formula & space group & case & functional & result \\
\hline
GaFe3N4 & P-43m & - & PBEsol & volume per atom 9.8 Å3/atom \\
monoclinic VIr$_4$Ga$_3$ & C2/m & Hg$_\text{Ga}$ center (next to 8 Ir and 4 V), 1 in 12 & r2SCAN & lattice parameter along the a axis 5.713 Å; lattice constant b 5.711 Å; cell parameter along the c axis 7.467 Å; average of the 12 shortest interatomic distances from the doping site 2.767 Å; volumetric strain based on volume per atom 1.289 % \\
monoclinic Pb$_2$ZnO$_2$Cl$_2$ & C2/m & - & r2SCAN+rVV10 & calculated E$_g$^dir 3.032 eV \\
orthorhombic CsUAuSe$_3$ & Cmcm & (110) face, 4.0 Å film & LDA & electron affinity 3.65 eV \\
tetragonal Ba$_4$Mg$_4$AlGa$_3$ & I4mm & - & PET-OMAD-S (machine-learned potential) & volume per atom 29.9 Å3/atom \\
KNa2P & Fm-3m & - & LDA (VWN) & calculated E$_g$^dir 0.784 eV \\
Nb2WAlC2 & P63mc & - & HSE12s & average DOS within approximately ±0.4 eV of the Fermi level 0.343 states/eV per atom \\
orthorhombic CaLa$_2$Ni$_2$ & Cmmm & - & PBEsol & volume per atom 25.4 Å3/atom \\